Calculated properties

With PBEsol, we obtain for ordered Ga1.5Al1.5P2Bi [Pmm2] a lowest zone-center optical phonon frequency (negative if imaginary) of 19.16 1/cm, an isotropic average of the lattice thermal conductivity tensor at room temperature of 11.91 W/m·K and an average κ_L at room temperature (isotopically pure) of 11.98 W/m·K.
Calculations on Mn2FeZn [P4/mmm] with HISS (remark: doubtful: it relaxed to a cell whose proportions differ from the given one's by over 8%) yield a near-Fermi-level density of states (DOS, window half-width ≈ 0.2 eV) of 0.213 states/eV per atom, a spin polarisation in the vicinity of the Fermi level of 18.14 % and a maximum atom-resolved spin moment of 4.247 Bohr magnetons.
Calculations on CdPdAu6 [I4/mmm] with PBEsol yield a volume of 16.9 Å^3/atom.
With LDA, we obtain for KInO2 [Pna2_1] an E_f of -1.77 eV per atom.
Calculations on Mo3Rh2Co [P-6m2] with r2SCAN yield a volume of 14.1 Å^3/atom.
Calculations on BaAg2SiSe2S2 [Fmm2] with HSE06 (remark: doubtful: the cell and its end members may not have kept one structure) yield a BaAg2SiSe4–BaAg2SiS4 mixing energy (I-42m endmembers as reference) of 5.794 meV/atom.
With mBEEF, we obtain for KNaLi2Be4Sb2P2 [Cm] (remark: doubtful: it includes the strain energy of another functional's geometry) a KNaLi2Be4P4–KNaLi2Be4Sb4 mixing energy (C2/m endmembers as reference) of 27.90 meV/atom.
With r2SCAN, we obtain for TiRh2Sn [Fmmm] a near-Fermi-level density of states (DOS, window half-width ≈ 0.4 eV) of 0.552 states/eV per atom.